First-principles data

| formula | symmetry | theory | density [g/cm³] | energy above competing phases [meV/atom] | cohesive energy [eV/atom] |
|---|---|---|---|---|---|
| Na2PdC2 | P-3m1 | r2SCAN+rVV10 | 3.33 | 43 | 4.42 |